Calculated properties

With r2SCAN, we obtain for Ni$_6$WV (P4/mmm) a G-modulus of 112 GPa and a Young modulus of 291 GPa.

Calculations on ScFeGe2 (Pbam) with r2SCAN yield a G-modulus of 74 GPa and a Young modulus of 180 GPa.

With r2SCAN+U, we obtain for Na4Cu3GaO8 (C2/m) a G-modulus of 54 GPa and a Young modulus of 134 GPa.

Calculations on FeLaCaSbO$_6$ (P2$_1$) with r2SCAN+U yield a G-modulus of 58 GPa and a Young modulus of 153 GPa.